Calculated properties

r2SCAN meta-GGA predicts that MgAg2SiSe4 (I-42m, no. 121) has a lattice thermal conductivity along the most conductive direction at 300 K (BTE, r2SCAN) of 0.92 W m-1 K-1, an isotopically pure average lattice thermal conductivity at 300 K (r2SCAN, BTE) of 0.84 W m-1 K-1, a four-phonon contribution to the total scattering rate of heat-carrying phonons at 300 K (BTE, r2SCAN) of 29.2 %, a phonon MFP at 50% of cumulative κL at 300 K from the Boltzmann transport equation with r2SCAN of 4.8 nm, a BTE-calculated LTC along the a axis at 300 K using r2SCAN of 0.92 W m-1 K-1 and a b-axis κl at T = 300 K obtained by solving the BTE with the r²SCAN functional of 0.92 W m-1 K-1.